Calculated properties

compound & space group & system & theory & remark & result \\
\hline
IrIn & C2/m & (100) surface, 12.0 Å thick film & HSE03 & - & E_vac − EF 4.07 eV \\
SrMgPdSi2 & I-4m2 & - & DFT-HSE06 & doubtful: it includes the strain energy of another functional's geometry & ΔHf -0.58 eV per atom \\
Ba5Rh2Au & Fmmm & neutral rhodium vacancy (VRh) (site 2 of 2), 32-atom supercell & DFT-r2SCAN & - & average outward breathing displacement of the defect's nearest neighbours 0.109 Å; displacement d_max of the most displaced host atom 0.173 Å \\
Li2CaPbCl6 & R3 & neutral calcium on the lithium site (CaLi) (site 2 of 2), vs. pure elements, 30 atoms/cell & MACE-MPA-0 (machine-learned potential) & - & formation enthalpy -1.12 eV \\
Pb8S5Se3 & Cm & Sb substituting for Se (site 3 of 3), 16.7% Sb & PBE0 & - & theoretical HOMO-LUMO gap 0.000 eV \\
As2O3 & - & Ge substituting for As (site 2 of 2) in a sheet, 1 in 8 & DFT (LDA) & - & net spin magnetization integrated over the cell 1 μ_B; largest on-site spin moment 0.192 μ_B \\
PuSi2 & P6/mmm & - & DFT-r2SCAN & not the ground state & DOS within ~0.4 eV of EF 1.260 states/eV per atom; spin polarisation in the vicinity of the Fermi level 56.53 %; largest on-site spin moment 5.125 μ_B \\
WMoS4 & - & neutral molybdenum vacancy (VMo) in a sheet, vs. pure elements, 24 atoms/cell & DFT-r2SCAN & - & formation enthalpy 7.17 eV \\